formula; symmetry; functional; remark; highest phonon wavenumber at q = 0 (without LO–TO splitting) [cm^-1]
Fe2CoNi; No. 123; EAM (force field); without LO-TO splitting; 297
PbSc2B2S7; No. 155; MACE-MPA-0 (machine-learned potential); without LO-TO splitting; 771